Simulation summary

crystal	space group	method	result
triclinic strontium iron tungstate	P-1	r²SCAN+U	number of electrons in occupied 3d states per Fe atom 6.1; mean energy of the filled iron 3d states measured from the valence band edge -3.57 eV; number of electrons in occupied 5d states per W atom 3.0; mean energy of the filled tungsten 5d states measured from the valence band edge -6.04 eV; number of electrons in occupied 2p states per O atom 5.1; mean energy of the filled oxygen 2p states measured from the valence band edge -4.08 eV
TlBaLaBr6	P-31c	r²SCAN+rVV10	number of electrons in occupied 6s states per Tl atom 2.0; mean energy of the filled thallium 6s states measured from the valence band edge -3.27 eV; number of electrons in occupied 6p states per Tl atom 0.8; number of electrons in occupied 5p states per Ba atom 6.0; mean energy of the filled barium 5p states measured from the valence band edge -11.61 eV; number of electrons in occupied 5d states per La atom 1.6
Sr2IrSi3	Fmmm	DFT-r2SCAN	number of electrons in occupied 5d states per Ir atom 8.4; EF-referenced center of mass of the occupied Ir 5d partial DOS -2.46 eV; number of electrons in occupied 3p states per Si atom 3.2; EF-referenced center of mass of the occupied Si 3p partial DOS -2.87 eV
tetragonal Y₃RhIr₂	P4/mmm	DFT-r2SCAN	number of electrons in occupied 4d states per Y atom 2.1; EF-referenced center of mass of the occupied Y 4d partial DOS -2.75 eV; number of electrons in occupied 4d states per Rh atom 8.5; EF-referenced center of mass of the occupied Rh 4d partial DOS -2.37 eV; number of electrons in occupied 5d states per Ir atom 8.1; EF-referenced center of mass of the occupied Ir 5d partial DOS -2.58 eV
triclinic Mn₃Sn(PO₄)₆	P1	r²SCAN+U	number of electrons in occupied 3d states per Mn atom 4.7; mean energy of the filled manganese 3d states measured from the valence band edge -4.11 eV; number of electrons in occupied 5s states per Sn atom 0.6; mean energy of the filled tin 5s states measured from the valence band edge -8.56 eV; number of electrons in occupied 5p states per Sn atom 0.9; mean energy of the filled tin 5p states measured from the valence band edge -5.84 eV
orthorhombic Pd₂PtGa	Fmmm	DFT-r2SCAN	number of electrons in occupied 4d states per Pd atom 9.3; EF-referenced center of mass of the occupied Pd 4d partial DOS -2.87 eV; number of electrons in occupied 5d states per Pt atom 9.0; EF-referenced center of mass of the occupied Pt 5d partial DOS -3.15 eV; number of electrons in occupied 4s states per Ga atom 1.2; EF-referenced center of mass of the occupied Ga 4s partial DOS -7.04 eV
CoNi2Pt6	Fmmm	DFT-r2SCAN	number of electrons in occupied 3d states per Co atom 7.5; EF-referenced center of mass of the occupied Co 3d partial DOS -2.93 eV; number of electrons in occupied 3d states per Ni atom 8.7; EF-referenced center of mass of the occupied Ni 3d partial DOS -2.24 eV; number of electrons in occupied 5d states per Pt atom 9.0; EF-referenced center of mass of the occupied Pt 5d partial DOS -3.50 eV
tetragonal BaLaIn₂	P4/mmm	DFT-r2SCAN	number of electrons in occupied 5s states per In atom 1.4; EF-referenced center of mass of the occupied In 5s partial DOS -5.22 eV; number of electrons in occupied 5p states per In atom 2.3; EF-referenced center of mass of the occupied In 5p partial DOS -1.32 eV
tetragonal NiCuSn	P4₂/mmc	DFT-r2SCAN	number of electrons in occupied 3d states per Ni atom 9.0; EF-referenced center of mass of the occupied Ni 3d partial DOS -2.21 eV; number of electrons in occupied 3d states per Cu atom 9.8; EF-referenced center of mass of the occupied Cu 3d partial DOS -3.02 eV; number of electrons in occupied 5s states per Sn atom 1.5; EF-referenced center of mass of the occupied Sn 5s partial DOS -8.09 eV
orthorhombic SmRhZn	Pnma	DFT-r2SCAN	number of electrons in occupied 5d states per Sm atom 2.3; EF-referenced center of mass of the occupied Sm 5d partial DOS -2.45 eV; number of electrons in occupied 4d states per Rh atom 8.6; EF-referenced center of mass of the occupied Rh 4d partial DOS -2.32 eV; number of electrons in occupied 3d states per Zn atom 9.9; EF-referenced center of mass of the occupied Zn 3d partial DOS -7.24 eV
hexagonal Hf₄BiSbP₂	P-6m2	DFT-r2SCAN	number of electrons in occupied 5d states per Hf atom 3.2; EF-referenced center of mass of the occupied Hf 5d partial DOS -3.00 eV; number of electrons in occupied 6s states per Bi atom 1.6; EF-referenced center of mass of the occupied Bi 6s partial DOS -11.38 eV; number of electrons in occupied 6p states per Bi atom 3.6; EF-referenced center of mass of the occupied Bi 6p partial DOS -2.98 eV
trigonal La₂Cu₄GaAl	P-3m1	DFT-r2SCAN	number of electrons in occupied 4s states per Ga atom 1.3; EF-referenced center of mass of the occupied Ga 4s partial DOS -6.91 eV; number of electrons in occupied 4p states per Ga atom 2.7; EF-referenced center of mass of the occupied Ga 4p partial DOS -2.58 eV; number of electrons in occupied 3p states per Al atom 2.7; EF-referenced center of mass of the occupied Al 3p partial DOS -2.52 eV
Ba2CuIn4Ga3	P-4m2	DFT-r2SCAN	number of electrons in occupied 5p states per Ba atom 5.9; EF-referenced center of mass of the occupied Ba 5p partial DOS -13.78 eV; number of electrons in occupied 3d states per Cu atom 9.8; EF-referenced center of mass of the occupied Cu 3d partial DOS -2.70 eV; number of electrons in occupied 5s states per In atom 1.1; EF-referenced center of mass of the occupied In 5s partial DOS -5.66 eV
tetragonal Y₂IrPd₃Ge₄	P-4m2	DFT-r2SCAN	number of electrons in occupied 4s states per Ge atom 1.4; EF-referenced center of mass of the occupied Ge 4s partial DOS -9.25 eV; number of electrons in occupied 4p states per Ge atom 2.9; EF-referenced center of mass of the occupied Ge 4p partial DOS -3.81 eV
tetragonal Ba₂CuWO₆	I4/mmm	DFT-r2SCAN	number of electrons in occupied 5p states per Ba atom 5.9; mean energy of the filled barium 5p states measured from the valence band edge -10.88 eV; number of electrons in occupied 3d states per Cu atom 9.2; mean energy of the filled copper 3d states measured from the valence band edge -2.08 eV; number of electrons in occupied 5d states per W atom 3.1; mean energy of the filled tungsten 5d states measured from the valence band edge -4.60 eV
hexagonal Y₃Mg₃RhIrCu	P-6	DFT-r2SCAN	number of electrons in occupied 4d states per Y atom 2.2; EF-referenced center of mass of the occupied Y 4d partial DOS -2.23 eV; number of electrons in occupied 4d states per Rh atom 8.6; EF-referenced center of mass of the occupied Rh 4d partial DOS -2.26 eV; number of electrons in occupied 5d states per Ir atom 8.3; EF-referenced center of mass of the occupied Ir 5d partial DOS -2.50 eV
monoclinic lanthanum tungsten nitride	C2/c	DFT-r2SCAN	number of electrons in occupied 2p states per N atom 4.0; mean energy of the filled nitrogen 2p states measured from the valence band edge -2.04 eV
orthorhombic Pd₇S₄	P2₁2₁2	DFT-r2SCAN	number of electrons in occupied 4d states per Pd atom 9.1; EF-referenced center of mass of the occupied Pd 4d partial DOS -2.89 eV; number of electrons in occupied 3p states per S atom 4.4; EF-referenced center of mass of the occupied S 3p partial DOS -4.76 eV
Eu(TeO3)Br	Pnma	DFT-r2SCAN	number of electrons in occupied 5d states per Eu atom 1.2; mean energy of the filled europium 5d states measured from the valence band edge -2.60 eV; number of electrons in occupied 4f states per Eu atom 6.2; mean energy of the filled europium 4f states measured from the valence band edge -1.03 eV; number of electrons in occupied 5s states per Te atom 1.3; mean energy of the filled tellurium 5s states measured from the valence band edge -7.93 eV
La6RuRhPt2	R3	DFT-r2SCAN	number of electrons in occupied 5d states per La atom 2.0; EF-referenced center of mass of the occupied La 5d partial DOS -2.17 eV; number of electrons in occupied 4f states per La atom 0.2; EF-referenced center of mass of the occupied La 4f partial DOS -2.17 eV; number of electrons in occupied 4d states per Ru atom 7.5; EF-referenced center of mass of the occupied Ru 4d partial DOS -1.95 eV
monoclinic K₂MgP₂S₆	P2₁/c	r²SCAN+rVV10	number of electrons in occupied 3p states per K atom 6.0; mean energy of the filled potassium 3p states measured from the valence band edge -12.80 eV; number of electrons in occupied 3p states per P atom 2.9; number of electrons in occupied 3p states per S atom 4.8; mean energy of the filled sulfur 3p states measured from the valence band edge -1.98 eV
triclinic Sr₃Ca₅Mn₅Ti₃O₂₄	P1	r²SCAN+U	number of electrons in occupied 3d states per Mn atom 4.8; mean energy of the filled manganese 3d states measured from the valence band edge -4.00 eV; number of electrons in occupied 3d states per Ti atom 1.9; mean energy of the filled titanium 3d states measured from the valence band edge -3.21 eV; number of electrons in occupied 2p states per O atom 5.1; mean energy of the filled oxygen 2p states measured from the valence band edge -2.22 eV
tetragonal V₄Ru₅Pd	P4/mmm	DFT-r2SCAN	number of electrons in occupied 3d states per V atom 3.8; EF-referenced center of mass of the occupied V 3d partial DOS -2.91 eV; number of electrons in occupied 4d states per Ru atom 7.3; EF-referenced center of mass of the occupied Ru 4d partial DOS -3.40 eV; number of electrons in occupied 4d states per Pd atom 9.3; EF-referenced center of mass of the occupied Pd 4d partial DOS -2.80 eV
orthorhombic Ce₂HfSe₅	Pnma	DFT-r2SCAN	number of electrons in occupied 5d states per Ce atom 1.8; number of electrons in occupied 4f states per Ce atom 1.2; mean energy of the filled cerium 4f states measured from the valence band edge -0.32 eV; number of electrons in occupied 5d states per Hf atom 2.6; number of electrons in occupied 4p states per Se atom 4.6; mean energy of the filled selenium 4p states measured from the valence band edge -2.97 eV
orthorhombic Mo₃Cr₃Ge₂	Pmm2	DFT-r2SCAN	number of electrons in occupied 4d states per Mo atom 5.4; EF-referenced center of mass of the occupied Mo 4d partial DOS -2.89 eV; number of electrons in occupied 3d states per Cr atom 5.1; EF-referenced center of mass of the occupied Cr 3d partial DOS -2.32 eV; number of electrons in occupied 4s states per Ge atom 1.2; EF-referenced center of mass of the occupied Ge 4s partial DOS -10.17 eV
Y5Pt2O12	C2/m	DFT-r2SCAN	number of electrons in occupied 4d states per Y atom 1.1; EF-referenced center of mass of the occupied Y 4d partial DOS -2.69 eV; number of electrons in occupied 5d states per Pt atom 7.5; EF-referenced center of mass of the occupied Pt 5d partial DOS -4.24 eV; number of electrons in occupied 2p states per O atom 4.9; EF-referenced center of mass of the occupied O 2p partial DOS -2.65 eV
monoclinic C₅H₅NO₃S	P2₁/c	r²SCAN+rVV10	number of electrons in occupied 2p states per N atom 3.5; mean energy of the filled nitrogen 2p states measured from the valence band edge -6.61 eV; number of electrons in occupied 3p states per S atom 1.6; mean energy of the filled sulfur 3p states measured from the valence band edge -6.39 eV
hexagonal CePt₂In	P6₃/mmc	DFT-r2SCAN	number of electrons in occupied 5s states per In atom 1.2; EF-referenced center of mass of the occupied In 5s partial DOS -6.17 eV; number of electrons in occupied 5p states per In atom 2.0; EF-referenced center of mass of the occupied In 5p partial DOS -3.31 eV
monoclinic ScCl₄	C2/m	r²SCAN+rVV10	number of electrons in occupied 3d states per Sc atom 1.5; number of electrons in occupied 3p states per Cl atom 5.3; mean energy of the filled chlorine 3p states measured from the valence band edge -2.20 eV
tetragonal LaTl₂Sn	P4/mmm	DFT-r2SCAN	number of electrons in occupied 5d states per La atom 2.3; EF-referenced center of mass of the occupied La 5d partial DOS -2.36 eV; number of electrons in occupied 4f states per La atom 0.2; EF-referenced center of mass of the occupied La 4f partial DOS -1.22 eV; number of electrons in occupied 6s states per Tl atom 1.4; EF-referenced center of mass of the occupied Tl 6s partial DOS -6.26 eV
tetragonal Ca₄MgAg₅	P4/mmm	DFT-r2SCAN	number of electrons in occupied 4d states per Ag atom 9.9; EF-referenced center of mass of the occupied Ag 4d partial DOS -5.09 eV
HgAlCl5	P-1	r²SCAN+rVV10	number of electrons in occupied 5d states per Hg atom 9.9; mean energy of the filled mercury 5d states measured from the valence band edge -5.19 eV; number of electrons in occupied 3p states per Al atom 1.4; number of electrons in occupied 3p states per Cl atom 5.5; mean energy of the filled chlorine 3p states measured from the valence band edge -1.57 eV